DFT results

1. Fe4Co3Ni [I4/mmm]: EAM (force field) volume 11.4 Å³/atom
2. Ti4GeN2 [Cmcm]: PBEsol volume 12.1 Å³/atom
3. In8P3Sb5 [P3m1]: PBEsol volume 31.0 Å³/atom
4. Ga5N4Sb [R3m], ε_biax = +0.5% in the (0001) plane: r2SCAN+rVV10 volume 14.6 Å³/atom